Calculated properties

Compound  Space group  Case  Theory  Remark  Energy of substitution [eV]
Ti2Pd2InSb  Fdd2  Ge substituting for In, 1 in 4  DFT-HSE06  doubtful: it includes the strain energy of another functional's geometry  -0.07
Ni₅AuCu₂In₄  P3m1, No. 156  Ag-on-Cu substitution (Ag_Cu) (next to 3 Au, 5 In and 6 Ni), on 1 of 6 sublattice sites  DFT-PBEsol  -  0.16
Fr₂LuAgBr₆  I4/mmm, No. 139  Cl-on-Br substitution (Cl_Br), on 1 of 18 sublattice sites  DFT-r2SCAN  -  -0.38
B1 yttrium nitride  -  Se-on-N substitution (Se_N), on 1 of 27 sublattice sites  DFT-PBEsol  -  1.16